At the CAM-B3LYP level, tetragonal Ag2GaAlO4 (#82) shows an average volume per atom of 13.2 Å³ per atom. At the DFT-r2SCAN level, CuCd2GaS4 (I-42m) shows an average volume per atom of 21.9 Å³ per atom. According to PET-OMAD-S (machine-learned potential), monoclinic Y6P5Bi (#12) has an average volume per atom of 23.3 Å³ per atom. According to DFT-r2SCAN, orthorhombic Ta3Pd (#65) has an average volume per atom of 17.1 Å³ per atom. At the DFT-r2SCAN level, monoclinic Ga3AlN2P2 (#8) shows an average volume per atom of 15.6 Å³ per atom. At the EAM (force field) level, tetragonal Pt6CuNi3Al6 (#107) (remark: doubtful: it relaxed to a cell whose proportions differ from the given one's by over 8%) shows an average volume per atom of 14.3 Å³ per atom. According to rev-vdW-DF2, Mo2SSeTe2 (C2/m) has an average volume per atom of 22.2 Å³ per atom. According to DFT-HSE06, trigonal Sn2BO3Br (#150) has an average volume per atom of 19.7 Å³ per atom. At the DFT-r2SCAN level, tetragonal SrCaNb2O6 (#121) shows an average volume per atom of 12.7 Å³ per atom. At the DFT-PBEsol level, NaLiMnIBr3 (P1) shows an average volume per atom of 32.4 Å³ per atom. At the DFT-HSE06 level, orthorhombic CaRhZn2 (#63) shows an average volume per atom of 19.4 Å³ per atom. At the DFT-HSE06 level, monoclinic BaZnSeS (#10) shows an average volume per atom of 33.6 Å³ per atom. At the DFT-HSE06 level, cubic Mg6BiSbN (#216) shows an average volume per atom of 19.9 Å³ per atom. At the DFT (LDA) level, hexagonal Nb4Co3 (#191) shows an average volume per atom of 13.8 Å³ per atom. At the SevenNet-0 (machine-learned potential) level, Ti2Ag3 (P4/nmm) shows an average volume per atom of 17.6 Å³ per atom. According to r2SCAN+rVV10, monoclinic Pd2In (#12) has an average volume per atom of 16.3 Å³ per atom.